When Bi$_2$MgO$_4$ in C2/m, no. 12 is calculated with a photodiode's simulation (drift-diffusion, with HSE06's gap and AMSET on r²SCAN's bands), the bandwidth-efficiency product is 0.00 GHz and the quantum efficiency at 355 nm is 0.00 %.